When Ga2Ge2O7 (space group No. 12) is calculated with PBEsol, the calculated direct gap Eg,dir is 2.590 eV.

We ran rVV10 on a two-dimensional (2D) nanosheet of Bi2Se2Te (space group No. 160) (1 layer) (remark: doubtful) and found that its E_vac − E_CBM is 4.73 eV.

We ran PBEsol on CoNi5Zn6 (space group No. 65) (remark: doubtful: it relaxed to a cell whose proportions differ from the given one's by over 8%) and found that its ΔHf is -0.23 eV/atom.

When K3Ag3As2 (space group R-3m) is calculated with HSE06, the polycrystalline shear modulus in the Voigt-Reuss-Hill approximation is 10.30 GPa, the Hill-averaged Young's modulus is 26.98 GPa, the elastic tensor component C11 is 40.05 GPa, the elastic tensor component C12 is 11.33 GPa, the elastic tensor component C13 is 16.29 GPa and the elastic tensor component C33 is 46.58 GPa.